DFT results

amorphous TiO2, one triplet O2 molecule, at one cell's bottleneck, in a ring of 4 Ti and 4 O atoms, centred 1.95 Å from the nearest atom of the undisturbed glass, closest contact O to Ti 2.26 Å / rev-vdW-DF2 on r²SCAN+rVV10 geometries (remark: not checked against measurements; a learned potential made the glass; bonds of the glass change; the search can miss sites where the gas takes an electron or reacts; the gas is partly an ion, which semilocal DFT favours; a lower path may be missing) / energy barrier for permeation from the gas phase to the highest saddle point on the most favourable path through the glass 3.11 eV / percolation barrier for diffusion through the glass, measured from the deepest site 2.14 eV
a-SiO_x with x = 1.5 (simulation cell: Si44O66), one triplet O2 molecule, at one cell's bottleneck, in a ring of 7 Si and 5 O atoms, centred 1.99 Å from the nearest atom of the undisturbed glass, closest contact O to O 2.43 Å / PBE0-D3(BJ) on r²SCAN+rVV10 geometries (remark: not checked against measurements; the glass is a bond-switching model; the search can miss sites where the gas takes an electron or reacts) / energy barrier for permeation from the gas phase to the highest saddle point on the most favourable path through the glass 1.15 eV / percolation barrier for diffusion through the glass, measured from the deepest site 1.37 eV
HfAl2O5 (amorphous), one Ne atom / r²SCAN+rVV10 (remark: not checked against measurements; a learned potential made the glass; in some cells the top is approximate, as no saddle converged, or what the saddle joins is unconfirmed, or the barrier is only a lower bound for its path) / overall permeation barrier along the optimal minimum-energy path (MEP) through the glass, referenced to the isolated gas species (5-cell median) 2.82 eV / permeation barrier including zero-point energy, from the gas phase to the top of the easiest path through the glass (median over 5 cells) 2.87 eV / activation energy for diffusion, from the most stable site to the top of the easiest path through the glass (median of 5 cells) 2.34 eV / E_diff incl. ZPE (top of easiest path through the glass vs. lowest site, median of 5 cells) 2.35 eV
As2Se3 (amorphous), one CO2 molecule, at the limiting aperture of a single model cell, centered 1.46 Å from the closest atom of the undeformed glass, with a nearest contact of 2.87 Å from diffusant C to network Se / PBE0-D3(BJ) on r²SCAN+rVV10 geometries (remark: not checked against measurements; a learned potential made the glass; a lower path may be missing; the top is approximate, as no saddle converged) / energy barrier for permeation from the gas phase to the highest saddle point on the most favourable path through the glass 0.83 eV / percolation barrier for diffusion through the glass, measured from the deepest site 1.11 eV